PET-OMat-S (machine-learned potential) predicts that hexagonal close-packed elemental lead has a structural energy difference ΔE relative to the fcc phase of 8.99 meV per atom. MS2 predicts that 4H-Ag in P63/mmc (started as P63/mmc) (remark: doubtful: it includes the strain energy of another functional's geometry) has a structural energy difference ΔE relative to the fcc phase of 1.92 meV per atom.